DFT results

crystal	symmetry	case	theory	remark	result
InAu₂	I4/mcm, #140	(101) surface plane, slab thickness = 6.8 Å	GAM	-	mean density of states in a window of roughly ±0.2 eV centred on E_F 0.294 states/eV per atom
TiPdZnAl	F-43m	(110) surface, 6.5 Å film	r2SCAN	-	mean density of states in a window of roughly ±0.2 eV centred on E_F 0.644 states/eV per atom
Ru2CoNi2Al3	R3m	(11-20) surface, 8.2 Å film	BLYP	-	mean density of states in a window of roughly ±0.2 eV centred on E_F 0.899 states/eV per atom; spin polarization near the Fermi level -38.95 %; largest on-site spin moment 1.816 μB
AlGaIr₂Ca₂	C2/c, #15	(001) surface plane, slab thickness = 4.2 Å	SG4	doubtful	mean density of states in a window of roughly ±0.2 eV centred on E_F 0.423 states/eV per atom
Ir3Se2Te4	C2/m	(110) surface, 15.4 Å film	r2SCAN	-	mean density of states in a window of roughly ±0.2 eV centred on E_F 0.291 states/eV per atom
Bi₂SnAu	Pmmn, #59	(100) surface plane, slab thickness = 3.9 Å	mBEEF	doubtful	mean density of states in a window of roughly ±0.2 eV centred on E_F 0.498 states/eV per atom
Co₇Fe	P6̄m2, #187	(112̄0) surface plane, slab thickness = 6.1 Å	LDA	doubtful: the cells may differ in a second way, such as a distortion that only some of them made, so their differences needn't come from the stated change	mean density of states in a window of roughly ±0.2 eV centred on E_F 1.152 states/eV per atom
BaAuZnGa2	I-4m2	(100) surface, 6.9 Å film	r2SCAN	-	mean density of states in a window of roughly ±0.2 eV centred on E_F 0.601 states/eV per atom
AlAg	Fd3̄m, #227	(001) surface plane, slab thickness = 4.0 Å	r2SCAN+D4	doubtful: the k-mesh, or the interpolation on it, may be too coarse	mean density of states in a window of roughly ±0.2 eV centred on E_F 0.420 states/eV per atom
Pd5Au4Bi	P4/mmm	-	MS-B86bl	-	mean density of states in a window of roughly ±0.2 eV centred on E_F 0.482 states/eV per atom
InRhLa	P6̄2m, #189	-	PBEsol	-	mean density of states in a window of roughly ±0.2 eV centred on E_F 0.750 states/eV per atom
L12 SnNi₃	Pm3̄m, #221	(111) surface plane, slab thickness = 6.4 Å	r2SCAN	-	mean density of states in a window of roughly ±0.2 eV centred on E_F 1.259 states/eV per atom
Pd₃Ti₃Ge₂Si	P6̄2m, #189	(101̄0) surface plane, slab thickness = 17.0 Å	HSE06	-	mean density of states in a window of roughly ±0.2 eV centred on E_F 0.359 states/eV per atom
AgPdY₂	P4/mmm, #123	(110) surface plane, slab thickness = 19.8 Å	v2-sregTM	doubtful	mean density of states in a window of roughly ±0.2 eV centred on E_F 0.737 states/eV per atom
ReTaSi	P6̄2m, #189	(101̄0) surface plane, slab thickness = 17.8 Å	LDA	-	mean density of states in a window of roughly ±0.2 eV centred on E_F 0.494 states/eV per atom
CeN	Fm3̄m, #225	(110) surface plane, slab thickness = 7.1 Å	r2SCAN	-	mean density of states in a window of roughly ±0.2 eV centred on E_F 2.108 states/eV per atom